Computed values

We ran rigid-ion Morse (force field) on SrCaZrTiO6 [P4/n] (+2.4% uniaxial strain along [110], other dimensions held) and found that its elastic strain energy is 5.853 meV atom⁻¹ and its uniaxial stress (+ tensile, − compressive) is 5.906 GPa.
We ran SCAN on zinc-blende CdTe [F-43m] (-0.5% axial strain in the [001] direction) and found that its elastic strain energy is 0.098 meV atom⁻¹ and its uniaxial stress (+ tensile, − compressive) is -0.125 GPa.
When Cd4SSe2Te [P3m1] (-1% biaxial strain in the (0001) plane) is calculated with PBE, the elastic strain energy is 1.589 meV atom⁻¹ and the mean in-plane stress (negative in compression) is -0.759 GPa.
When nitratine (NaNO3) ((0001) biaxial strain, ε = -2.4%) is calculated with PET-OMAD-S (machine-learned potential), the elastic strain energy is 2.980 meV atom⁻¹ and the mean in-plane stress (negative in compression) is -1.596 GPa.
We ran PBEsol on WHfSi2O8 [Imm2] ((001) biaxial strain, ε = +2%) and found that its elastic strain energy is 9.886 meV atom⁻¹ and its mean in-plane stress (negative in compression) is 8.175 GPa.
When WRuN [P4/nmm] (+2.4% axial strain in the [100] direction) is calculated with PET-OMat-S (machine-learned potential), the elastic strain energy is 9.665 meV atom⁻¹ and the uniaxial stress (+ tensile, − compressive) is 10.66 GPa.
We ran PBE on ZrMoP [P-62m] (ε_biax = +1.6% in the (0001) plane, all other strains zero) (remark: doubtful: it includes the strain energy of another functional's geometry) and found that its elastic strain energy is -7.873 meV atom⁻¹.
When ordered Al0.5In0.5BSb2 [P-4m2] ((110) biaxial strain, ε = -2%) is calculated with PET-OMat-S (machine-learned potential), the elastic strain energy is 6.426 meV atom⁻¹ and the mean in-plane stress (negative in compression) is -2.018 GPa.
We ran MACE-MPA-0 (machine-learned potential) on ZrNiSi2 [Pmn21] (-0.5% biaxial strain in the (001) plane) and found that its elastic strain energy is 0.587 meV atom⁻¹ and its mean in-plane stress (negative in compression) is -1.307 GPa.
We ran PET-OMat-S (machine-learned potential) on Sc3Fe2Si3 [Cmcm] (+3.38% [100]/[010] shear strain) and found that its elastic strain energy is 5.149 meV atom⁻¹ and its τ_shear is 3.125 GPa.
We ran PET-OMAD-S (machine-learned potential) on Sr4ScNbO8 [C2/m] (-0.5% uniaxial strain along [010]) and found that its elastic strain energy is 0.282 meV atom⁻¹ and its uniaxial stress (+ tensile, − compressive) is -1.221 GPa.
When stishovite (SiO2) (-3.6% axial strain in the [110] direction) is calculated with PBEsol, the elastic strain energy is 20.77 meV atom⁻¹ and the uniaxial stress (+ tensile, − compressive) is -24.00 GPa.
We ran SevenNet-l3i5 (machine-learned potential) on ordered Ge0.2Si0.8 [C2/m] (+1% axial strain in the [010] direction) and found that its elastic strain energy is 0.785 meV atom⁻¹ and its uniaxial stress (+ tensile, − compressive) is 1.194 GPa.
We ran r2SCAN on β-K2CO3 [C2/c] (+1% axial strain in the [010] direction) and found that its elastic strain energy is 0.230 meV atom⁻¹ and its uniaxial stress (+ tensile, − compressive) is 0.589 GPa.
When ordered Ga1.5Al0.5O3 [Cm] (+3% [100]/[010] shear strain) is calculated with PBE, the elastic strain energy is 2.872 meV atom⁻¹ and the τ_shear is 2.902 GPa.
When pyrophanite (MnTiO3) [R-3] (+3.38% shear strain between [1-100] and [11-20]) is calculated with PET-OMat-S (machine-learned potential), the elastic strain energy is 2.853 meV atom⁻¹ and the τ_shear is 2.375 GPa.
We ran PBEsol on ordered Na0.5Li0.5TaO3 [R3] (-3% axial strain in the [1-100] direction) and found that its elastic strain energy is 6.898 meV atom⁻¹ and its uniaxial stress (+ tensile, − compressive) is -6.243 GPa.
When Co2PtCu4 [R3m] ((0001) biaxial strain, ε = -1.2%) is calculated with MACE-MPA-0 (machine-learned potential), the elastic strain energy is 4.017 meV atom⁻¹ and the mean in-plane stress (negative in compression) is -4.427 GPa.
We ran PBE on Ba2TiSnO6 [Pmm2] (-1.2% biaxial strain in the (100) plane) and found that its elastic strain energy is 3.424 meV atom⁻¹ and its mean in-plane stress (negative in compression) is -3.100 GPa.
When Sn2ZrTiO6 [Amm2] (-0.75% biaxial strain in the (001) plane) is calculated with PBE, the elastic strain energy is 1.341 meV atom⁻¹ and the mean in-plane stress (negative in compression) is -1.840 GPa.
When GeSi2O6 [C222] ((001) biaxial strain, ε = -0.8%) is calculated with rigid-ion Morse (force field), the elastic strain energy is 0.783 meV atom⁻¹ and the mean in-plane stress (negative in compression) is -1.052 GPa.
We ran PBEsol on CrFeB8 [P2/m] (-3% axial strain in the [100] direction) and found that its elastic strain energy is 10.32 meV atom⁻¹ and its uniaxial stress (+ tensile, − compressive) is -15.49 GPa.
We ran PBEsol on cubic Cs3Sb [Fm-3m] (-2.4% axial strain in the [110] direction) and found that its elastic strain energy is 1.017 meV atom⁻¹ and its uniaxial stress (+ tensile, − compressive) is -0.284 GPa.
We ran PBE on ordered Ga0.75Al0.25Sb0.75As0.25 [Amm2] (ε_biax = +2.4% in the (001) plane, all other strains zero) and found that its elastic strain energy is 10.29 meV atom⁻¹ and its mean in-plane stress (negative in compression) is 2.394 GPa.
When Ga5AlP6 [C222] (ε_biax = +2.4% in the (001) plane, all other strains zero) is calculated with PET-OMAD-S (machine-learned potential), the elastic strain energy is 12.21 meV atom⁻¹ and the mean in-plane stress (negative in compression) is 3.862 GPa.
We ran PBEsol on wurtzite InN [P63mc] (-4.5% biaxial strain in the (10-10) plane) and found that its elastic strain energy is 42.88 meV atom⁻¹ and its mean in-plane stress (negative in compression) is -9.852 GPa.
We ran MACE-MPA-0 (machine-learned potential) on Ru5Ir [R32] (-3% axial strain in the [11-20] direction) and found that its elastic strain energy is 25.52 meV atom⁻¹ and its uniaxial stress (+ tensile, − compressive) is -19.36 GPa.
When GaBAs2 [R3m] ((0001) biaxial strain, ε = +3%) is calculated with PBEsol (remark: doubtful), the elastic strain energy is 18.52 meV atom⁻¹.
We ran LDA on CdSiSeTe2 [R3m] ((0001) biaxial strain, ε = -2.4%) and found that its elastic strain energy is 10.16 meV atom⁻¹ and its mean in-plane stress (negative in compression) is -2.877 GPa.
We ran PBEsol on HfGeO4 [Cmmm] (+1.8% shear strain between [001] and [100]) and found that its elastic strain energy is 1.870 meV atom⁻¹ and its τ_shear is 2.922 GPa.
When HfSiO4 [P-6m2] ((10-10) biaxial strain, ε = -1%) is calculated with r2SCAN, the elastic strain energy is 1.644 meV atom⁻¹ and the mean in-plane stress (negative in compression) is -1.139 GPa.
We ran r2SCAN on Mg2GaVP4 [I-4] (ε_biax = +2% in the (100) plane, all other strains zero) and found that its elastic strain energy is 7.942 meV atom⁻¹ and its mean in-plane stress (negative in compression) is 2.778 GPa.